## β-USi2 [P6/mmm]
r2SCAN results
field gradient Vzz (Si): -2.58 ×10²¹ V/m²
field gradient's asymmetry (Si): 0.15

## K2AsHF6 [P1, No. 1]
r2SCAN results
hole mass (at 10° from a): 2.9 m_e
hole mass (at 10° from b): 15 m_e
hole mass (at 6° from the normal to the ab plane): 46 m_e

## BaMnF4 (barium manganese fluoride) [Cmc2_1, No. 36]
r2SCAN+U results
mean spins with what they induce (Mn): 5 μB

## RuSnSr4O8 [P4/mmm, No. 123]
r2SCAN results
mean spins with what they induce (Ru): 2.02 μB

## Sn4GaPt3La2 [P-4m2, No. 115]
r2SCAN results
formation energy: -0.9 eV/atom

## Al2CoV [P4/mmm, No. 123]
r2SCAN results
log moment slope with log volume: 8.31
hydrostatic bulk modulus: 159 GPa

## C20H14CdN16S2 [P-1]
r2SCAN + SOC results
valence spin splitting: 0.00 meV
valence spin splitting coefficient α: 0.00 eV Å
conduction spin splitting: 0.00 meV
conduction spin splitting coefficient α: 0.00 eV Å

## ZrK2As2S6 [P-3, No. 147]
r2SCAN+rVV10 results
energy above hull: 0.0 meV/atom
cohesive energy: 4.02 eV/atom
density: 3.04 g/cm³

## GaNi3Nb2 [P6_3/mmc, No. 194]
r2SCAN results
shear modulus: 94.2 GPa
Young's modulus: 244 GPa
Poisson ratio: 0.30
density: 8.96 g/cm³
hydrostatic bulk modulus: 201 GPa
universal anisotropy index: 0.05

## C9H18N4O5 [P2_1, No. 4]
r2SCAN+rVV10 shifted to the HSE06 gap results
refractive index at long wavelengths: 1.63
electronic permittivity: 2.66
refractive index at 589 nm: 1.65
birefringence at long wavelengths: 0.082
birefringence at 589 nm: 0.090
Abbe number: 44

## ZnCrO4 [Cmcm]
r2SCAN results
elastic constant (C11): 220 GPa
elastic constant (C12): 64.1 GPa
elastic constant (C13): 60.0 GPa
elastic constant (C22): 119 GPa
elastic constant (C23): 39.6 GPa
elastic constant (C33): 104 GPa

## Sn2La5C2 [Pbam, No. 55]
r2SCAN results
bulk modulus: 52 GPa

## Pr3Cu3Sb4 [I-43d]
r2SCAN results
distance to the next valence band: 0.00 eV

## PtNi2W [I-4m2, No. 119]
r2SCAN results
shear modulus: 109 GPa
Young's modulus: 290 GPa
Poisson ratio: 0.33
density: 16 g/cm³
hydrostatic bulk modulus: 287 GPa
universal anisotropy index: 1.1

## Pr3InO [Pm-3m]
r2SCAN results
permittivity at 633 nm (ε1): -0.10
permittivity at 633 nm (ε2): 27

## Pt5RhV2 [Amm2, No. 38]
r2SCAN results
magnetic moment: 0.2 μB/atom